We ran r2SCAN on r2SCAN+rVV10 geometries on a Cl atom (in Cl5W; bonded to W, and to Hf of the surface) of reacted WCl6 (split into Cl5W (on Hf and O) and Cl (on Hf)) on amorphous HfO2 with 6.7 OH groups/nm² (surface coverage 0.84 nm⁻²) (remark: one small patch, and a learned potential made the glass; other products may be lower) and found that its ground-state q_Bader(Cl) is -0.61 e, its Q_Bader of Cl (final state, incl. core-hole charge) is 0.03 e and its Bader electrons gained by the adsorbate upon core-hole creation (overestimates the charge transfer) is 0.13.
We ran r2SCAN+rVV10 on a surface Al atom (bonded to 3 N and F; 1.8 Å below the adsorbate-free surface's top heavy atom; one of 2 alike) beside intact adsorbed H2S on AlN(0001), with three F for every four top Al atoms (coverage 1.00 per nm²) (remark: the slab has an unscreened polarization field; a bond of the surface opens) and found that its shortest Al-N bond distance is 1.87 Å, its distance from Al to its farthest bonded N neighbor is 1.92 Å and its bond distance R(Al–F) is 1.92 Å.
We ran DD-PBE0 on HSE06 geometries on substitutional O on the N site next to substitutional S on the N site in c-BN (charge +1, spin 1/2, about Cs symmetry, nucleus: N with 4 B at 1.53 to 1.58 Å, 4.0 Å from the atom with the most spin) (remark: this charge is never the stable one) and found that its isotropic part of the nitrogen-14 hyperfine tensor is 11.4 MHz, its ¹⁴N dipolar HFCC A_dip (A∥ = A_iso + 2A_dip) is 0.56 MHz and its ∫(ρ↑ − ρ↓) dV over the atom's Voronoi cell is 0.013 electrons.
We ran r2SCAN ΔSCF on r2SCAN+rVV10 geometries on a surface Zn atom (bonded to 3 O, and to O of the adsorbate; 1.2 Å below the adsorbate-free surface's top heavy atom) beside the adsorbed product of the step O-Sn(OMe)3* + H2O → O-Sn(OH)(OMe)2* + MeOH (earlier: Sn(OMe)4 monomer binds at O-H and loses OMe as MeOH) on hydroxyl-terminated wurtzite ZnO(0001) with bridging OH at a surface density of 5.6 nm⁻² (surface coverage 0.92 nm⁻²) (remark: its lab check passed, but had no case like this; the slab has an unscreened polarization field; the slab's own field lowers the top's lines by roughly 0.2 eV against the substrate's; the product may have lower forms) and found that its zinc 2p3/2 core-electron binding energy shift (ΔCEBE) from the same level in the substrate is 0.31 eV and its initial-state contribution to the substrate-referenced zinc 2p3/2 binding-energy shift is 0.11 eV.
When the band of the symmetric C-H stretch of CH3 bonded to Ga (one mode per cell) at the reacting site before the step AlMe2* → AlMe* + Me* (earlier: AlMe3 monomer dissociates at its bond to Me) on bare amorphous InGaZnO4 (cell covering 1.2 square nanometres) is calculated with GGA-PBEsol (remark: such values missed their lab check in r2SCAN+rVV10; one small patch, and a learned potential made the glass), the harmonic normal-mode frequency is 2967 cm-1.
When substitutional Ru on the Zr site in zircon-type ZrSiO4 (each chemical potential set to the energy per atom of the pure element) is calculated with rev-vdW-DF2 with HSE06 band edges (remark: not checked against measurements), the E_form (EF at midgap) is 11.05 eV and the q minimizing the formation energy E_f(q) at EF = Eg/2 above the VBM is 0.00 e.
We ran r²SCAN on hexagonal Ru [P63/mmc, no. 194] ((0001)[2-1-10] shear loading, all other σij = 0) (remark: past the first instability in r2SCAN) and found that its Ru–Ru distance for the most elongated Ru–Ru neighbor pair under 21% shear strain is 2.991 Å.
We ran ωB97X-D3(BJ) on an intermediate in the gas-phase ligand-exchange reaction ReF6 + Al(CH3)2Cl → ReClF5 + Al(CH3)2F (doublet (S = 1/2), with the breaking bond not yet broken and the forming bond already formed) and found that its aluminum–fluorine distance for the bond that the reaction forms is 1.82 Å and its Al–F Mayer BO (bond made in the reaction) is 0.55.